When the gas-phase reaction SiCl3CH2CHCH2 → CH2CHCH2Cl + SiCl2 is calculated with r2SCAN+rVV10//PBE0-D3(BJ) (remark: not checked against measurements), the reaction enthalpy at 298 K is 324.0 kJ/mol.
We ran ωB97M(2)//PBE0-D3(BJ) on the gas-phase reaction Ta(OtBu)5 → Ta(OH)(OtBu)4 + Me2C=CH2 (remark: not checked against measurements) and found that its reaction enthalpy at 298 K is 67.0 kJ/mol.
When the gas-phase reaction of Hf(N(CH₃)₂)4 with SiH₄ to form Hf(N(CH₃)₂)3(SiH₃) and HN(CH₃)₂ is calculated with PBE0-D3(BJ)//ωB97X-D3(BJ) (remark: not checked against measurements), the reaction enthalpy at 298 K is 71.5 kJ/mol.
We ran RPBE//PBE0-D3(BJ) on the gas-phase reaction Al(C2H5)2I → Al(C2H5) + CH3CH2I (remark: not checked against measurements) and found that its reaction enthalpy at 298 K is 266.8 kJ/mol.
We ran ωB97M-V//PBE0-D3(BJ) on the gas-phase reaction Mo(CH2CHCH2)4 → MoH(CH2CHCH2)3 + CH2CCH2 (remark: not checked against measurements) and found that its reaction enthalpy at 298 K is 195.1 kJ/mol.
We ran PBE0-D3(BJ) on the gas-phase reaction TeH(vinyl) → TeH2 + C2H2 (remark: not checked against measurements) and found that its reaction enthalpy at 298 K is 160.2 kJ/mol and its reaction entropy at 298 K and 1 bar is 122 J/(mol K).
When the gas-phase reaction HfCp2Me2 + H2O → HfCpMe2(OH) + CpH is calculated with PBE0-D3(BJ) (remark: not checked against measurements), the reaction enthalpy at 298 K is 23.9 kJ/mol and the reaction entropy at 298 K and 1 bar is 57 J/(mol K).
When the silyl-transfer reaction TaF₅ + SiH₄ → Ta(SiH₃)F₄ + HF in the gas phase is calculated with r2SCAN-D4//ωB97X-D3(BJ) (remark: not checked against measurements), the reaction enthalpy at 298 K is 182.1 kJ/mol.